slab model of the tetragonal HfO2 (101) surface (P42/nmc, free-standing, 5 cation layers), 3 adsorbed HCl per face per 45 Å² surface unit cell, indices based on a 3.6 × 3.6 × 5.2 Å unit cell / LDA on r²SCAN+rVV10 geometries (remark: not checked against measurements; it may have no barrier to the lower form; some molecules are loosely bound and turn easily; sensitive to the arrangement of H; only metastable) / vacuum-level difference ΔE_vac between the two sides (absolute value): 0.00 eV